Computed values

Q: What does PBEsol give for V_Mo^× (site 2 of 2) in tetragonal Ca1 Mo2 O8 Pb1 (I-4) (24-atom host supercell)?
A: The total magnetic moment per cell is 2 Bohr magnetons and the maximum site-projected spin moment is 0.654 Bohr magnetons.

Q: What does PBE give for Cd substituting for Ga (next to 1 Ga, 2 Se and 1 Te) in Ga3Te2Se (C2/m) (1 in 18) (remark: doubtful)?
A: The total magnetic moment per cell is 0.250 Bohr magnetons and the maximum site-projected spin moment is 0.056 Bohr magnetons.

Q: What does PBEsol give for Al substituting for Si (site 2 of 2) in HfZrSi2O8 (I-4m2) (1 in 6) (remark: doubtful)?
A: The total magnetic moment per cell is 0.090 Bohr magnetons and the maximum site-projected spin moment is 0.008 Bohr magnetons.

Task: estimate the r2SCAN result for V_Ga^× (site 3 of 6) in monoclinic As1 Ga6 P5 (Cm) (36-atom host supercell) (remark: doubtful: the moment doesn't fit the electron count, so bands are partly filled on this k-mesh).
Answer: total magnetic moment per cell 0.752 Bohr magnetons and maximum site-projected spin moment 0.075 Bohr magnetons

Task: estimate the PBEsol result for Al_Ge in cubic Ag1 F6 Ge1 K1 (F-43m) (on 1 of 4 sublattice sites).
Answer: total magnetic moment per cell 0.999 Bohr magnetons and maximum site-projected spin moment 0.203 Bohr magnetons

Task: estimate the LDA result for Bi_Te (site 3 of 4) in trigonal ordered W0.5Mo0.5Te2 (P-3m1) (on 1 of 24 sublattice sites) (remark: doubtful).
Answer: total magnetic moment per cell 0.002 Bohr magnetons and maximum site-projected spin moment 0.000 Bohr magnetons

Task: estimate the r2SCAN result for Ga substituting for Al in VCr2AlO6 (R3) (1 in 4) (remark: not the ground state).
Answer: total magnetic moment per cell 32 Bohr magnetons and maximum site-projected spin moment 2.457 Bohr magnetons

Task: estimate the PW91 result for Fe_Ga in trigonal ordered Ga0.25Al0.75N (P3m1) (on 1 of 4 sublattice sites).
Answer: total magnetic moment per cell 5 Bohr magnetons and maximum site-projected spin moment 3.654 Bohr magnetons

Task: estimate the r2SCAN+rVV10 result for C_N (site 2 of 2) in hexagonal B1 N1 (P-6m2) (on 1 of 18 sublattice sites).
Answer: total magnetic moment per cell 1 Bohr magnetons and maximum site-projected spin moment 0.315 Bohr magnetons

Task: estimate the LDA result for Ta_Zr in trigonal Hf1 Se6 Sn1 Zr1 (P3m1) (on 1 of 4 sublattice sites) (remark: doubtful).
Answer: total magnetic moment per cell 0.097 Bohr magnetons and maximum site-projected spin moment 0.030 Bohr magnetons

Q: What does PBEsol give for N_O (6-fold site) in monoclinic Co1 In2 Na3 O6 (C2/m) (5.56% N doping)?
A: The total magnetic moment per cell is 1 Bohr magnetons and the maximum site-projected spin moment is 0.443 Bohr magnetons.

Q: What does HSE06 give for Nb_Ti (site 1 of 3) in monoclinic ordered Hf0.25Ti0.75O2 (Cm) (16.7% Nb doping) (remark: doubtful)?
A: The total magnetic moment per cell is 0.001 Bohr magnetons and the maximum site-projected spin moment is 0.001 Bohr magnetons.